Calculated properties

RPBE//r2SCAN+rVV10 predicts that Cl/Si(111), coverage 3.9 Cl nm⁻², adsorbed on the clean 2×2 adatom/rest-atom reconstruction (1.53 nm^2 surface supercell) (remark: r2SCAN+rVV10 missed its lab check on level shifts) has a shift of the vacuum level from the unmodified surface (against the potential deep in the slab) of 0.51 eV.

LAK ΔSCF on r2SCAN geometries predicts that an O atom (bonded to 2 Hf at 2.00 to 2.07 Å and 1 Mo at 2.20 Å; 2.8 Å from the defect's centre; 2.0 Å into the monoclinic HfO2(010) from the electrode's outer plane) at Si on Mo's site (0.4 Å into the electrode from the electrode's outer plane) in a stack of Mo(110)/m-HfO2(010)/Mo(110) MIM structure with 5.6 added oxygen atoms per nm² (remark: atoms' shifts narrowly missed their lab check; one small model of the interface; includes a wider rearrangement of the stack; the shift's zero is unsure by a few tenths of an eV) has a core-level O 1s binding-energy shift (relative to the mean line 3 to 5.5 Å from the metal in the monoclinic HfO2(010) without the defect) of -1.06 eV.

optB88-vdW//rev-vdW-DF2 gives the step N2H4* + I* → NH2NH* + HI* on Mo(321) with a preadsorbed I coverage of 5.4 nm⁻² (cell cross-section 1.11 nm^2) (remark: the same calculation in rev-vdW-DF2 missed its lab check on clean surfaces' barriers; the layer rearranges into a higher form than its reference, and a lower one may exist) an activation barrier from the separately adsorbed reactants of 1.41 eV and a reverse activation barrier from the separately adsorbed products of 0.43 eV.

r2SCAN predicts that an O atom (bonded to 2 In and 1 Ga; 3.27 Å from the defect) at an O vacancy (charge 0; the missing O was bonded to 1 In and 2 Ga; nearest metals In at 1.5 Å, Ga at 1.8 Å, Ga at 2.5 Å, Ga at 3.0 Å and Ga at 3.6 Å) in amorphous In-Ga mixed oxide with a molar In-to-Ga ratio of 1:1 (remark: not checked against measurements; a learned potential made the glass; with the core hole its sign may differ) has an initial-state O 1s binding-energy shift (relative to its element's mean in the defect-free film) of -0.13 eV and an initial-state O 1s binding-energy shift (relative to the same atom without the defect) of 0.08 eV.

PBEsol on r2SCAN geometries gives Pt diffusing by the vacancy mechanism in niobium carbide (NbC) in Fm-3m, No. 225 (substituting for C, as a complex with a vacant C site) (remark: not checked against measurements; the ideal crystal is unstable in this method) a solute-vacancy binding energy (positive if they attract) of 0.01 eV.

optB88-vdW//rev-vdW-DF2 gives CCHCHCHC* → CHCHCHC* + C* on Rh(100) (remark: not checked against measurements) a reaction energy (each species adsorbed separately) of -0.25 eV.

ωB97M-V/SMD//B3LYP-D4 gives the third transition state in the aqueous cleavage of the Si-O bond of SiF-O at a corner of the prism Si6O9, on the edge between its two triangles, whose other corners bear H (a cluster model of SiO2) by F⁻ (3 further explicit waters, etchant at 1 mol/L, associative path; at this point: Si-O breaks and 3 H transfers) a Si-O Wiberg bond order (bond to the leaving group) of 0.39, an intrinsic atomic orbital charge on the central Si of 1.88 e and an intrinsic atomic orbital charge on the leaving O of -0.93 e.

B3LYP-D4/C-PCM predicts that the aqueous cleavage of the Si-O bond of SiF-O at a bridgehead of the cage Si(OSiH2O)3SiH (a cluster model of SiO2) by HF (3 further explicit waters, etchant at 1 mol/L, associative path) (remark: this method missed its lab check) has a Gibbs energy rise at 25 °C (between the two points that set ωB97M-V's barrier) of 58.9 kJ/mol.

r2SCAN+rVV10//rev-vdW-DF2 gives the reaction PH* → H* + P* on Al/Cu-terminated η2-CuAl(001) (axes b < c < a) (remark: the same calculation in rev-vdW-DF2 missed its lab check) an activation barrier from the adsorbed reactant of 0.49 eV.

r2SCAN-D4/SMD//B3LYP-D4 gives the aqueous cleavage of the B-O bond of B(OH)2-OSi(OH)3 (a cluster model of borosilicate glass) by HF2⁻ (6 further explicit waters, etchant at 1 mol/L, associative path) (remark: this method missed its lab check) a Gibbs energy barrier at 25 °C (largest rise from the reactants or any minimum reached first) of 27.2 kJ/mol and a log10 of the Eyring rate per bond in s⁻¹ (25 °C, 1 mol/L of etchant) of 8.0.

HSE06 predicts that a defect pair of Hf-site Ti and a vacancy on the O sublattice in ferroelectric orthorhombic HfO2 (charge +1, spin 1/2, on the O site with 4 Hf at a mean 2.18 Å, about C1 symmetry, nucleus: O with 3 Hf at 2.09 to 2.32 Å and 1 Ti at 2.23 Å, 2.23 Å from the atom with the most spin) (remark: the electron may be partly the host's own) has an isotropic ¹⁷O hyperfine coupling a of -0.78 MHz, an axial ¹⁷O hyperfine coupling b (A∥ = a + 2b) of -1.81 MHz, a quadrupole coupling eQVzz/h of ¹⁷O of 1.06 MHz, a field-gradient asymmetry η of 0.60, a net spin on the atom (in its Voronoi cell) of 0.018 electrons and a net p spin on the atom (in its PAW sphere) of 0.003 electrons.

ωB97M-V/SMD//B3LYP-D4 predicts that the aqueous cleavage of the Ge-Ge bond of Ge(OH)2F-GeH3 (a cluster model of germanium) by HF2⁻ (3 further explicit waters, etchant at 1 mol/L, associative path) (remark: this method missed its lab check; the vibrations don't confirm a saddle) has an electronic energy of the first transition state relative to the separated reactants (Ge-F forms) of -37.3 kJ/mol.

LC-ωPBE-D3(BJ)/SMD//B3LYP-D4 predicts that the conversion of H2O and TiF3(NH2) to NH3 and TiF3(OH) in an aqueous medium (1 M undissociated species in pure water, implicit solvent only) (remark: checked against only a few measurements) has a Gibbs energy of reaction at 25 °C of -54.0 kJ/mol.

DD-RSH-CAM predicts that As-site Ba in As2Se3 in C2/m, No. 12 (4i Wyckoff site, 6 Se neighbours, mean distance 2.68 Å) (remark: this method missed its lab check) has a transition level above valence band (+1/-1) of 0.28 eV and a transition level below conduction band (+1/-1) of 0.66 eV.

DD-PBE0 on HSE06 geometries gives Ga-site Sr in beta-Ga2O3 in C2/m, No. 12 (charge +1, spin 1, on the Ga site with 6 O at a mean 2.00 Å, about Cs symmetry, nucleus: Ga with 6 O at 1.93 to 2.08 Å, 4.11 Å from the atom with the most spin, mean of 2 alike) (remark: a lower, rearranged state exists; the isotropic part lacks core polarization) an isotropic ⁶⁹Ga hyperfine coupling a of -15.6 MHz and an axial ⁶⁹Ga hyperfine coupling b (A∥ = a + 2b) of 1.10 MHz.

LAK on r2SCAN geometries predicts that a Ga atom (bonded to 4 O at 1.81 to 1.88 Å) (the higher in coupling of 2 such) in amorphous Ga-Zn oxide (Ga:Zn = 1:1) (defect-free, quenched sample 5) (remark: such values missed their lab check; a learned potential made the glass) has a quadrupole coupling C_Q of ⁷¹Ga of 15.2 MHz.